1. Si₂O≡Si• defect at the SiO2/Si0.75Ge0.25(001) interface, Si0.75Ge0.25 pseudomorphic to Si, 0.7 Å into the Si0.75Ge0.25 from interface 2, total charge 0, reaction: Si• + H2O → Si-OH + H: HISS (remark: one path at one site in one model; the released atom ends up bonded, not free; an end point may not be fully relaxed; more than one step, with one saddle converged; not checked against measurements) activation energy of the reverse reaction 1.23 eV
2. Si dangling bond with two N and one O back bonds near the Si(001)/Si2N2O interface, 3.5 Å into the amorphous Si2N2O from interface 1, total charge 0, reaction: Si-H + HF → Si-F + H2: r2SCAN (remark: one path at one site in one model; the products have a lower arrangement; not checked against measurements) activation energy of the reverse reaction 1.85 eV, E_FS − E_IS -0.43 eV
3. otherwise H-covered Si(110), reaction Ge2H6(g) → Ge2H5* + H* (dissociative adsorption) at two bonded surface atoms (bare Si and bare Si), 1.25 nm² cell: rev-vdW-DF2//r2SCAN+rVV10 (remark: r2SCAN+rVV10 missed its lab check on barriers; other bonds change too; the product isn't quite the equation's) reverse reaction barrier 1.12 eV
4. hydroxylated (0001) surface of α-Al2O3 with a bridging OH density of 15.3 nm⁻², reaction O-H* + Si2Cl6 → O-Si(SiCl3)Cl2* + HCl (first ligand exchange; SiCl3 = trichlorosilyl), slab model with a 1.37 nm² lateral cell: HSE06-D3(BJ)//r2SCAN+rVV10 (remark: r2SCAN+rVV10 missed its lab check on barriers; other bonds change too) energy barrier of the reverse surface reaction, from adsorbed products 1.54 eV
5. interfacial Si dangling bond (O₂Si back-bonds) at the Si(001)/SiO2 interface, structural model 2, 0.9 Å into the amorphous SiO2 from interface 1, total charge 0, reaction: Si-H + H2O → Si-OH + H2: HISS (remark: one path at one site in one model; the products have a lower arrangement; not checked against measurements) activation energy of the reverse reaction 1.59 eV, E_FS − E_IS 0.10 eV
6. alpha-cristobalite SiO2 (101) surface, single silanol coverage 4.9 /nm², reaction O-SiMe3* + Hf(NEtMe)4 → O-Hf(NEtMe)3* + SiMe3(NEtMe) (inhibitor's displacement; following O-H* + SiMe3(NMe2) → O-SiMe3* + HNMe2; the grafted Si is bonded to one O of the surface), slab model with a 1.63 nm² lateral cell: rev-vdW-DF2//r2SCAN+rVV10 (remark: not checked against measurements; a higher saddle may lie on the way; other bonds change too) energy barrier of the reverse surface reaction, from adsorbed products 2.09 eV
7. an O vacancy near the interface of monoclinic HfO2(001) on amorphous SiO2, 5.9 Å into the monoclinic HfO2 from interface 1, total charge +2, reaction: H in the O vacancy + H on a nearby anion → the vacancy + H2: HSE06 (remark: one path at one site in one model; not checked against measurements) activation energy of the reverse reaction 0.09 eV
8. dangling bond on a Ga atom back-bonded to two As and one O, near the interface between Al2O3 and In0.5Ga0.5As(001) terminated by cations, 0.5 Å into the In0.5Ga0.5As from interface 2, the lower cation-terminated (001) face of In0.5Ga0.5As against Al2O3, total charge 0, reaction: Ga-H + H2O → Ga-OH + H2: r2SCAN+rVV10 (remark: one path at one site in one model; an end point may not be fully relaxed; more than one step, with one saddle converged; the path dips below its end; the products have a lower arrangement; not checked against measurements) activation energy of the reverse reaction 0.43 eV